Computed values

NdNiB₂ [Pnma, #62] by PBE => mean atomic volume 13 Å^3/atom
TiSi₃O₈ [R3m, #160] by LDA => mean atomic volume 18 Å^3/atom
CaBe₂As₂ [P3̄m1, #164] by r²SCAN => mean atomic volume 18 Å^3/atom
NaLuO2 [I41/amd], +0.75% biaxial strain in the (001) plane by PBE => mean atomic volume 13 Å^3/atom
Sr₂Zn₃O₅ [Immm, #71], under 4 GPa by rigid-ion Morse (force field) => mean atomic volume 12 Å^3/atom
ZrPtSe₄ [P3̄m1, #164], -3% [112̄0] uniaxial strain by PBE+D3(BJ) => mean atomic volume 22 Å^3/atom
AgCuSn [I4mm, #107] by PET-OMAD-S (machine-learned potential) => mean atomic volume 17 Å^3/atom
1T-HfSe₂ [P3̄m1, #164], (0001) in-plane biaxial strain of -0.5% by CHGNet 0.3.0+D3(BJ) (machine-learned potential) => mean atomic volume 24 Å^3/atom
ordered Ni₃Ge₀.₅Si₀.₅ [P4/mmm, #123], (001) in-plane biaxial strain of -2% by PBEsol => mean atomic volume 10 Å^3/atom
BeCu₂ [Fd3̄m, #227] by r²SCAN => mean atomic volume 12 Å^3/atom
LaLuTi2O6 [P4/mmm] by MACE-MPA-0 (machine-learned potential) => mean atomic volume 12 Å^3/atom
ordered Sc₀.₇₅Ga₀.₂₅N [Cmmm, #65] by PET-MAD-S 1.6+D3(BJ) (machine-learned potential) => mean atomic volume 11 Å^3/atom